[LDA] ordered In₀.₅Ga₀.₅As₀.₅Sb₀.₅(11-20) surface (#160), 8.5 Å film: avg. NN distance rNN = 2.538 Å, distance between the top and bottom atomic planes of the slab = 7.577 Å, shortest interatomic distance d_min = 2.438 Å
[PBE] CsCNS, (100) film, about 8 Å thick, with O for the outermost S: avg. NN distance rNN = 1.761 Å, vertical height h between the lowest and highest atoms = 5.996 Å, dNN between a substituted site and the rest of the film = 1.228 Å
[PBEsol] C2 Si1 Ti1(11-20) surface (#160), 4.8 Å film: avg. NN distance rNN = 1.875 Å, distance between the top and bottom atomic planes of the slab = 3.334 Å, shortest interatomic distance d_min = 1.804 Å
[PBEsol] SrRuO₃ (SRO) (#62), (001) slab, 5.5 Å film: avg. NN distance rNN = 2.019 Å, distance between the top and bottom atomic planes of the slab = 5.013 Å, shortest interatomic distance d_min = 1.856 Å
[PBE] GaSe (gallium(II) selenide) (#194), (10-10) slab, 13.0 Å film: avg. NN distance rNN = 2.718 Å, distance between the top and bottom atomic planes of the slab = 12.01 Å, shortest interatomic distance d_min = 2.660 Å
[PBEsol] HfO₂ (hafnia), (100) surface slab, about 7 Å thick, with S for the outermost O: avg. NN distance rNN = 2.165 Å, vertical height h between the lowest and highest atoms = 7.350 Å, dNN between a substituted site and the rest of the film = 2.508 Å
[PBEsol] Ba1 O4 Ru1 Sr1(100) surface (#107), 7.8 Å film: avg. NN distance rNN = 2.140 Å, distance between the top and bottom atomic planes of the slab = 6.342 Å, shortest interatomic distance d_min = 1.895 Å
[PBEsol] Sr2ZrTiO6 (I4/m), (100) surface, 11.2 Å film: avg. NN distance rNN = 2.045 Å, distance between the top and bottom atomic planes of the slab = 10.42 Å, shortest interatomic distance d_min = 1.765 Å
[PBE] ordered Cs₀.₅Li₀.₅Br(100) surface (#129), 7.8 Å film: avg. NN distance rNN = 2.817 Å, distance between the top and bottom atomic planes of the slab = 5.393 Å, shortest interatomic distance d_min = 2.439 Å
[PBE+D3(BJ)] 1T-hafnium diselenide, isolated sheet, 2 layers: avg. NN distance rNN = 2.669 Å, vertical height h between the lowest and highest atoms = 9.274 Å, avg. interlayer spacing = 6.105 Å
[PBE] chalcopyrite copper gallium selenide(110) surface, 8.0 Å film: avg. NN distance rNN = 2.394 Å, distance between the top and bottom atomic planes of the slab = 6.749 Å, shortest interatomic distance d_min = 2.344 Å
[PBEsol] trigonal magnesium bismuthide(11-20) surface, 9.3 Å film: avg. NN distance rNN = 2.919 Å, distance between the top and bottom atomic planes of the slab = 7.530 Å, shortest interatomic distance d_min = 2.894 Å
[PBE] tetragonal barium tungstate(001) surface, 12.9 Å film: avg. NN distance rNN = 1.963 Å, distance between the top and bottom atomic planes of the slab = 11.53 Å, shortest interatomic distance d_min = 1.786 Å
[LDA] Ag1 Au2 Sn1(11-20) surface (#187), 6.2 Å film: avg. NN distance rNN = 2.708 Å, distance between the top and bottom atomic planes of the slab = 4.312 Å, shortest interatomic distance d_min = 2.686 Å
[PBEsol] Fe2Ni3Al5 (C2/m), (010) surface, 7.9 Å film (remark: doubtful): avg. NN distance rNN = 2.424 Å, distance between the top and bottom atomic planes of the slab = 6.228 Å, shortest interatomic distance d_min = 2.389 Å
[PBEsol] Ge1 Si1 W1(110) surface (#107), 9.2 Å film: avg. NN distance rNN = 2.546 Å, distance between the top and bottom atomic planes of the slab = 7.261 Å, shortest interatomic distance d_min = 2.493 Å
[PBEsol] ordered TiGe₀.₅Si₁.₅(110) surface (#20), 6.0 Å film: avg. NN distance rNN = 2.497 Å, distance between the top and bottom atomic planes of the slab = 5.140 Å, shortest interatomic distance d_min = 2.466 Å
[PBEsol] B2 Fe1 Ni1(010) surface (#11), 4.5 Å film (remark: doubtful): avg. NN distance rNN = 1.925 Å, distance between the top and bottom atomic planes of the slab = 2.912 Å, shortest interatomic distance d_min = 1.770 Å
[PBE] TiWO4 (P-421m), (100) surface, 9.6 Å film: avg. NN distance rNN = 1.899 Å, distance between the top and bottom atomic planes of the slab = 9.575 Å, shortest interatomic distance d_min = 1.831 Å
[r2SCAN+D3(BJ)] matlockite-type bismuth oxide iodide, isolated sheet, 3 layers: avg. NN distance rNN = 2.686 Å, vertical height h between the lowest and highest atoms = 24.67 Å, avg. interlayer spacing = 9.257 Å
[rev-vdW-DF2] Mo2SeTe3 (Pmn21), sheet, 2 layers: avg. NN distance rNN = 2.639 Å, vertical height h between the lowest and highest atoms = 10.69 Å, avg. interlayer spacing = 6.979 Å
[PBEsol] ZnSiN₂ (zinc silicon nitride) (#166), (11-20) slab, 4.2 Å film: avg. NN distance rNN = 1.926 Å, distance between the top and bottom atomic planes of the slab = 2.989 Å, shortest interatomic distance d_min = 1.841 Å
[PBE+D3(BJ)] 1T-Nb₂CS₂, isolated sheet, 3 layers: avg. NN distance rNN = 2.327 Å, vertical height h between the lowest and highest atoms = 22.60 Å, avg. interlayer spacing = 8.469 Å
[PBE+D3(BJ)] Mo1 S4 Zr1 (#59), isolated sheet, 2 layers: avg. NN distance rNN = 2.446 Å, vertical height h between the lowest and highest atoms = 9.155 Å, avg. interlayer spacing = 5.949 Å
[PBEsol] ordered K₀.₅Na₀.₅F(11-20) surface (#166), 8.7 Å film: avg. NN distance rNN = 2.342 Å, distance between the top and bottom atomic planes of the slab = 7.333 Å, shortest interatomic distance d_min = 2.213 Å
[PBE] TiNi2Al3 (P-3m1), (10-10) surface, 9.7 Å film: avg. NN distance rNN = 2.469 Å, distance between the top and bottom atomic planes of the slab = 8.843 Å, shortest interatomic distance d_min = 2.365 Å
[PBE+D3(BJ)] ordered In₀.₅Ga₀.₅S (#160), isolated sheet, 4 layers: avg. NN distance rNN = 2.446 Å, vertical height h between the lowest and highest atoms = 28.57 Å, avg. interlayer spacing = 7.875 Å
[PBEsol] Bi1 In2 Sb1(010) surface (#11), 9.7 Å film: avg. NN distance rNN = 3.004 Å, distance between the top and bottom atomic planes of the slab = 7.180 Å, shortest interatomic distance d_min = 2.954 Å
[PBEsol] ordered InP₀.₅Sb₀.₅(11-20) surface (#156), 8.7 Å film: avg. NN distance rNN = 2.594 Å, distance between the top and bottom atomic planes of the slab = 7.647 Å, shortest interatomic distance d_min = 2.502 Å
[PBE] hcp rhodium metal(11-20) surface (#194), 8.2 Å film: avg. NN distance rNN = 2.592 Å, distance between the top and bottom atomic planes of the slab = 6.527 Å, shortest interatomic distance d_min = 2.571 Å
[PBE] C49 titanium disilicide(100) surface (#63), 7.1 Å film: avg. NN distance rNN = 2.478 Å, distance between the top and bottom atomic planes of the slab = 5.486 Å, shortest interatomic distance d_min = 2.408 Å
[PBEsol] Zr2AlN (P63/mmc), (10-10) surface, 11.2 Å film: avg. NN distance rNN = 2.377 Å, distance between the top and bottom atomic planes of the slab = 9.715 Å, shortest interatomic distance d_min = 2.179 Å